1. Sc4SiSe3 in I4/mmm, (100) surface, 13.5 Å film: HSEsol electronic density of states near the Fermi level (within about 0.2 eV) 0.370 states/eV per atom